## PtTiZn2 in No. 225
r2SCAN results
flat-surface solar absorptance: 50 %
daylight transmittance at a film thickness of 10 nm: 26 %
plasmonic quality factor −ε1/ε2 at 300 nm: 0.00
300 nm reflectivity: 47 %

## HoMn2 in No. 194
r2SCAN results
flat-surface solar absorptance: 46 %
daylight transmittance at a film thickness of 10 nm: 30 %
plasmonic quality factor −ε1/ε2 at 633 nm: 0.09
633 nm reflectivity: 53 %
average interband ε2 from 800 to 2500 nm: 35.0
spectrally averaged (700–1350 nm) volume-normalised absorption of a small nanosphere in water: 5.4 μm² per μm³

## AlMn3Nb2 in No. 194
r2SCAN+rVV10 results
flat-surface solar absorptance: 40 %
daylight transmittance at a film thickness of 10 nm: 18 %
plasmonic quality factor −ε1/ε2 at 633 nm: 0.02
633 nm reflectivity: 60 %

## CoGa2Y in No. 65
r2SCAN results
flat-surface solar absorptance: 42 %
daylight transmittance at a film thickness of 10 nm: 34 %
plasmonic quality factor −ε1/ε2 at 633 nm: 0.36
633 nm reflectivity: 59 %
average interband ε2 from 800 to 2500 nm: 47.5
spectrally averaged (700–1350 nm) volume-normalised absorption of a small nanosphere in water: 4.5 μm² per μm³